Calculated properties

We ran r²SCAN+rVV10 on K$_2$Cd$_2$OSe$_2$ (C2/m, no. 12) and found that its root-mean-square displacement of oxygen atoms along a at 298 K is 0.104 Å, its √⟨u_b²⟩ of O at 298 K is 0.162 Å, its 298 K rms displacement ⟨u_c²⟩^(1/2) of oxygen atoms is 0.156 Å, its root-mean-square displacement of selenium atoms along a at 298 K is 0.136 Å, its √⟨u_b²⟩ of Se at 298 K is 0.111 Å and its 298 K rms displacement ⟨u_c²⟩^(1/2) of selenium atoms is 0.131 Å.
When In7GaO12 (C2/c) is calculated with r2SCAN, the root-mean-square displacement of indium atoms along a at 298 K is 0.064 Å, the √⟨u_b²⟩ of In at 298 K is 0.064 Å, the 298 K rms displacement ⟨u_c²⟩^(1/2) of indium atoms is 0.064 Å, the root-mean-square displacement of gallium atoms along a at 298 K is 0.063 Å, the √⟨u_b²⟩ of Ga at 298 K is 0.066 Å and the 298 K rms displacement ⟨u_c²⟩^(1/2) of gallium atoms is 0.065 Å.
We ran r2SCAN on Ba2La2O5 (Pnma) and found that its root-mean-square displacement of oxygen atoms along a at 298 K is 0.129 Å, its √⟨u_b²⟩ of O at 298 K is 0.126 Å and its 298 K rms displacement ⟨u_c²⟩^(1/2) of oxygen atoms is 0.121 Å.
When Y4AgBiS8 (R3m) is calculated with r²SCAN+rVV10, the 298 K rms displacement ⟨u_c²⟩^(1/2) of sulfur atoms is 0.110 Å and the square root of the mean-square displacement (MSD) of S along an axis normal to c at 298 K is 0.109 Å.
When PrCo(CN)$_6$ (P6$_3$/mmc, no. 194) is calculated with r2SCAN, the 298 K rms displacement ⟨u_c²⟩^(1/2) of praseodymium atoms is 0.090 Å, the square root of the mean-square displacement (MSD) of Pr along an axis normal to c at 298 K is 0.092 Å, the 298 K rms displacement ⟨u_c²⟩^(1/2) of cobalt atoms is 0.087 Å, the square root of the mean-square displacement (MSD) of Co along an axis normal to c at 298 K is 0.096 Å, the 298 K rms displacement ⟨u_c²⟩^(1/2) of carbon atoms is 0.122 Å and the square root of the mean-square displacement (MSD) of C along an axis normal to c at 298 K is 0.137 Å.
We ran r2SCAN on IrPdB (Fdd2) and found that its root-mean-square displacement of boron atoms along a at 298 K is 0.078 Å, its √⟨u_b²⟩ of B at 298 K is 0.085 Å and its 298 K rms displacement ⟨u_c²⟩^(1/2) of boron atoms is 0.089 Å.
We ran r²SCAN+U on NaFePO4 (Pnma) and found that its root-mean-square displacement of sodium atoms along a at 298 K is 0.138 Å, its √⟨u_b²⟩ of Na at 298 K is 0.105 Å, its 298 K rms displacement ⟨u_c²⟩^(1/2) of sodium atoms is 0.092 Å, its root-mean-square displacement of iron atoms along a at 298 K is 0.077 Å, its √⟨u_b²⟩ of Fe at 298 K is 0.080 Å and its 298 K rms displacement ⟨u_c²⟩^(1/2) of iron atoms is 0.085 Å.
We ran r²SCAN+U on SrZnNi(PO$_4$)$_2$ (P-1, no. 2) and found that its root-mean-square displacement of nickel atoms along a at 298 K is 0.071 Å, its √⟨u_b²⟩ of Ni at 298 K is 0.077 Å, its 298 K rms displacement ⟨u_c²⟩^(1/2) of nickel atoms is 0.076 Å, its root-mean-square displacement of phosphorus atoms along a at 298 K is 0.064 Å, its √⟨u_b²⟩ of P at 298 K is 0.073 Å and its 298 K rms displacement ⟨u_c²⟩^(1/2) of phosphorus atoms is 0.072 Å.
We ran r2SCAN on BaSr11Al4O16F4 (P422) and found that its 298 K rms displacement ⟨u_c²⟩^(1/2) of oxygen atoms is 0.083 Å, its square root of the mean-square displacement (MSD) of O along an axis normal to c at 298 K is 0.105 Å, its 298 K rms displacement ⟨u_c²⟩^(1/2) of fluorine atoms is 0.139 Å and its square root of the mean-square displacement (MSD) of F along an axis normal to c at 298 K is 0.085 Å.
We ran r2SCAN on Zn$_2$TeO$_5$ (C2/c, no. 15) and found that its root-mean-square displacement of zinc atoms along a at 298 K is 0.088 Å, its √⟨u_b²⟩ of Zn at 298 K is 0.083 Å, its 298 K rms displacement ⟨u_c²⟩^(1/2) of zinc atoms is 0.098 Å, its root-mean-square displacement of tellurium atoms along a at 298 K is 0.065 Å, its √⟨u_b²⟩ of Te at 298 K is 0.061 Å and its 298 K rms displacement ⟨u_c²⟩^(1/2) of tellurium atoms is 0.059 Å.
We ran r²SCAN+U on FeInTeO$_6$ (P4$_2$nm, no. 102) and found that its 298 K rms displacement ⟨u_c²⟩^(1/2) of iron atoms is 0.057 Å, its square root of the mean-square displacement (MSD) of Fe along an axis normal to c at 298 K is 0.068 Å, its 298 K rms displacement ⟨u_c²⟩^(1/2) of indium atoms is 0.054 Å, its square root of the mean-square displacement (MSD) of In along an axis normal to c at 298 K is 0.067 Å, its 298 K rms displacement ⟨u_c²⟩^(1/2) of tellurium atoms is 0.047 Å and its square root of the mean-square displacement (MSD) of Te along an axis normal to c at 298 K is 0.052 Å.
We ran r2SCAN on BaNi$_2$Al$_9$ (P6/mmm, no. 191) and found that its 298 K rms displacement ⟨u_c²⟩^(1/2) of barium atoms is 0.085 Å, its square root of the mean-square displacement (MSD) of Ba along an axis normal to c at 298 K is 0.114 Å, its 298 K rms displacement ⟨u_c²⟩^(1/2) of nickel atoms is 0.072 Å, its square root of the mean-square displacement (MSD) of Ni along an axis normal to c at 298 K is 0.069 Å, its 298 K rms displacement ⟨u_c²⟩^(1/2) of aluminum atoms is 0.087 Å and its square root of the mean-square displacement (MSD) of Al along an axis normal to c at 298 K is 0.093 Å.